Calculated properties

| Compound | Symmetry | System | Theory | Remark | Surface energy σ [J/m²] |
|---|---|---|---|---|---|
| Bi2AsS2 (010) | C2/m | film 4.0 angstroms in thickness | HISS | doubtful: it includes the strain energy of another functional's geometry | 0.34 |
| NbWAl6 (010) | C2/m | film 5.8 angstroms in thickness | PET-OMat-S (machine-learned potential) | - | 1.87 |
| Rh3Al4 (0001) | R-3m | film 20.2 angstroms in thickness | optB86b-vdW | doubtful: it includes the strain energy of another functional's geometry | 1.70 |
| Zr2ZnN (001) | Cmcm | film 4.4 angstroms in thickness | HSE | doubtful: it includes the strain energy of another functional's geometry | 1.63 |
| CsNaPo | P4/nmm | (100) surface, 13.4 Å film | HSE | - | 0.25 |
| La3IrAu | Cmcm | (100) surface, 8.3 Å film | HSE | doubtful: it includes the strain energy of another functional's geometry | 0.93 |
| RbAgF2 (10-10) | R-3m | film 11.8 angstroms in thickness | GGA-PBEsol | - | 0.26 |
| Au2GaSn2 | Cmc21 | (110) surface, 8.1 Å film | r²SCAN | - | 0.58 |
| PdZn5 (10-10) | P-62m | film 4.1 angstroms in thickness | HSE | doubtful: it includes the strain energy of another functional's geometry | 1.08 |
| ZrInSb2 (010) | Amm2 | film 5.9 angstroms in thickness | HSE | doubtful: it includes the strain energy of another functional's geometry | 1.03 |
| RhAl3 (11-20) | P6_3/mmc | film 10.6 angstroms in thickness | MS0 | doubtful: it includes the strain energy of another functional's geometry | 1.33 |
| Mg4ZnSe5 | I-4m2 | (100) surface, 8.3 Å film | r²SCAN | - | 0.51 |